DFT results

We ran PBEsol on KLi2VO4 [I-42m] and found that its theoretical direct band gap is 3.806 eV.
We ran SCAN+rVV10 on Ti2PdAgAl2 [P-6m2] and found that its theoretical bandgap is 0.0 eV.
We ran r2SCAN on Pt6CdAg3 [Pm] (+0.75% biaxial strain parallel to (010)) and found that its mean atomic volume is 16 Å³/atom.
When CsCaScF6 [P-6] is calculated with LDA, the VRH shear modulus G is 34.57 GPa, the Hill Young's modulus EH is 92.71 GPa, the c11 is 119.3 GPa, the c12 is 74.76 GPa and the c13 is 79.44 GPa.